{"compound": "tin zinc oxide Sn7ZnO8", "space_group": "Amm2", "system": "neutral Va(Sn) (site 5 of 5), relative to the pure elements, supercell of 32 atoms", "method": "HSE06+D3(BJ)", "remark": "doubtful: it includes the strain energy of another functional's geometry", "defect formation enthalpy ΔHf [eV]": 3.39}
{"compound": "Pb4S3Se", "space_group": "Fmm2", "system": "neutral Pb interstitial, 32-atom cell, from the pure elements", "method": "DFT-LDA", "remark": "doubtful: it includes the strain energy of another functional's geometry", "defect formation enthalpy ΔHf [eV]": 2.69}